With r2SCAN+D3(BJ), we obtain for hexagonal GeSiC2 (space group P-6m2) (at a pressure of 4.5 GPa) a minimum optical phonon frequency ω_min at the Γ point (imaginary modes negative) of 47.77 cm^-1, a Tr(κL)/3 at room temperature of 46.17 W/(m K), a phonon thermal conductivity perpendicular to the c-axis at room temperature of 66.44 W/(m K), a κL,c(300 K) of 5.641 W/(m K) and a Tr(κL)/3 at room temperature with zero isotopic mass variance of 48.60 W/(m K).
With r2SCAN, we obtain for B4 magnesium selenide (-4.5% (10-10) biaxial strain) a minimum optical phonon frequency ω_min at the Γ point (imaginary modes negative) of 55.40 cm^-1.
Calculations on chalcopyrite CuGaSe2 (space group I-42d) with PET-OMat-S+D3(BJ) (machine-learned potential) yield a minimum optical phonon frequency ω_min at the Γ point (imaginary modes negative) of 54.51 cm^-1.
With SevenNet-l3i5 (machine-learned potential), we obtain for hexagonal NaScCdH6 (space group P-6) a minimum optical phonon frequency ω_min at the Γ point (imaginary modes negative) of 39.84 cm^-1.